tetragonal InScMgS4 in No. 115 by hybrid DFT (HSE06) -> calculated least direct gap 3.03 eV, calculated band gap with spin-orbit coupling 2.97 eV
monoclinic TlSbO2 in No. 15, Sn replacing Sb (Sn_Sb) by r2SCAN+rVV10, against HSE06's band edges -> dopant acceptor level above the valence-band top 0.68 eV, defect's deepest level, from the nearer band edge 0.68 eV
LaBiO2Se in P4/mmm, neutral Bi vacancy by DFT (r2SCAN) (remark: unsure) -> change of the net moment by a vacancy 0.00 μB
orthorhombic Re3BC in No. 63 by DFT (r2SCAN) -> density 17.37 g/cm³, energy above competing phases 323 meV/atom, cohesive energy 7.06 eV/atom, states at Fermi level 0.51 per eV per atom